Calculated properties

formula, space group, functional, result
KRhF4, C2/c, r²SCAN, r2SCAN gap without the coupling 1.43 eV
AgRuO₃, "Pmmm, orthorhombic", r²SCAN, calculated band gap 0.0 eV
Pd9InBi2, P4/mmm, r²SCAN, permittivity at 633 nm (ε1) -8.4; permittivity at 633 nm (ε2) 36
LiAlPo₂, "I4̄2d, tetragonal", r²SCAN+rVV10, energy above hull 0.0 meV/atom; cohesive energy 3.12 eV/atom; density 5.76 g/cm³; formation energy with spin-orbit coupling -0.452 eV/atom
NaEuCr₂O₈, "I4̄m2, tetragonal", r²SCAN shifted to the HSE06 gap, onset of direct absorption at 1 per μm 3.17 eV; calculated onset above band gap 0.04 eV; onset of direct absorption at 10 per μm 3.28 eV; direct absorption at 589 nm 0.00 per μm; efficiency of an ideal solar cell 0.5 μm thick by direct absorption 2.9 %
Y₄Ga₃Si, "Pmm2, orthorhombic", r²SCAN, magnetic moment 0.2 μB per atom
Co₂Ga, "I4/mmm, tetragonal", r²SCAN, plasma frequency 6.77 eV; rms Fermi velocity 5.52 ×10⁵ m/s; resistivity times mean free path 8.49 ×10⁻¹⁶ Ω m²; lowest plasma frequency 6.69 eV; highest plasma frequency 6.93 eV; resistivity times mean free path along best axis 7.90 ×10⁻¹⁶ Ω m²
Y₂RhAgAl₄, "Amm2, orthorhombic", r²SCAN, absorption of a small sphere in water (400 to 700 nm) 17 μm²/μm³; absorption of a small sphere in water (700 to 1350 nm) 5.1 μm²/μm³